Simulation summary

When a freestanding 0.99 nm thick membrane with (110) surface orientation, made of CuAl₂ (copper dialuminide) in I4/mcm (9 atomic layers, both faces Al-terminated and cut 1.35 Å above the next Al layer, with 4.9 N atoms/nm² adsorbed in an ordered layer on the top face) is calculated with r2SCAN, the density of states at the Fermi level (per atom of the conductor) is 0.365 states/(eV atom).